Simulation summary

compound & symmetry & system & method & mean outward shift of the defect site's first shell of neighbours [Å] & largest shift of a host atom [Å] \\
\hline
monoclinic NbPtS$_{3}$Se & Pm & neutral vacancy on the S sublattice (site 3 of 3), simulation box of 24 atoms & r²SCAN+D3(BJ) & -0.045 & 0.339 \\
monoclinic MgHg$_{3}$Zn$_{2}$S$_{6}$ (magnesium mercury zinc sulfide) & Cm & neutral vacancy on the S sublattice (next to 3 Hg and 1 Mg), simulation box of 36 atoms & hybrid DFT (HSE06) & -0.317 & 0.940 \\
tetragonal B$_{2}$AsP & P-4m2 & neutral As-on-B antisite defect, simulation box of 32 atoms & DFT (r2SCAN) & 0.323 & 0.371 \\
tetragonal B$_{4}$P$_{2}$AsSb & P-4m2 & neutral Sb-on-B antisite defect (next to 2 P and 2 Sb), simulation box of 32 atoms & DFT (r2SCAN) & 0.423 & 0.584 \\